Simulation summary

[PBEsol] Be₂Pd in Fd-3m: magnetic moment = 0.00 μ_B/atom
[r2SCAN+rVV10] CsBaSb in Pnma: enthalpy of formation = -1.02 eV/atom